Calculated properties

InGaB2N4 in Amm2 by hybrid DFT (HSE06) => calculated energy gap 3.2 eV